DFT results

Task: estimate the DFT-r2SCAN result for interstitial H in amorphous InGaZnO4 (168-atom sample no. 1, Fermi level at the conduction band minimum, against ½H2) (remark: a learned potential made the glass; not checked against measurements; includes a lasting rearrangement of the glass).
Answer: formation energy E<sub>f</sub> at the most favorable site for OH with two neighboring trapped electrons at charge -1 0.11 eV